{"compound": "Ti2MoSi6", "space_group": "C222", "system": "(001) surface, 12.9 Å film", "method": "LDA", "E_vac − E_F [eV]": 3.93}
{"compound": "W3Mo2Si10", "space_group": "C2/m", "system": "(001) surface, 14.8 Å film", "method": "PBEsol", "E_vac − E_F [eV]": 5.05}
{"compound": "TiNiCu", "space_group": "I4mm", "system": "(110) surface, 8.7 Å film", "method": "LDA", "E_vac − E_F [eV]": 4.81}
{"compound": "tetragonal tungsten disilicide", "space_group": "I4/mmm, tetragonal", "system": "(001) facet, 15.6 Å film", "experiment": "WSi2 (I4/mmm): work function 4.7 eV (300 K)", "method": "rev-vdW-DF2", "E_vac − E_F [eV]": 4.68}
{"compound": "tetragonal Mn2CsP2", "space_group": "I4/mmm, tetragonal", "system": "(101) facet, 7.3 Å film", "method": "LDA", "E_vac − E_F [eV]": 3.83}
{"compound": "Zr2HfS6", "system": "neutral sulfur vacancy defect (next to 1 Hf and 2 Zr) in a sheet, 27-atom cell", "method": "PBEsol", "E_vac − E_F [eV]": 5.17}
{"compound": "FeAlF5", "space_group": "Immm", "system": "(100) surface, 5.4 Å film", "method": "PBEsol", "E_vac − E_F [eV]": 4.43}
{"compound": "monoclinic RhSi (rhodium silicide)", "space_group": "P21/c, monoclinic", "system": "(001) facet, 7.7 Å film", "method": "MS2", "E_vac − E_F [eV]": 4.66}